| Formula | Case | Theory | Remark | Shortest bond length Si-O [Å] | Longest bond length Si-O [Å] | Bond length Si-O (to the adsorbate) [Å] |
|---|---|---|---|---|---|---|
| dehydrated a-SiO2 (strained, exposed Si sites, 1.4 free OH nm⁻²) | surface Si atom (bonded to 3 O, and to O of the adsorbate; 1.5 Å below the adsorbate-free surface's top heavy atom) beside reacted hexafluoroacetylacetone (enol) (split into C5HF6O2 (on Si) and H (on O)), coverage 0.69 per nm² | r2SCAN+rVV10 | one small patch, and a learned potential made the glass; the surface is metastable, as it has a lower form; other products may be lower | 1.60 | 1.62 | 1.65 |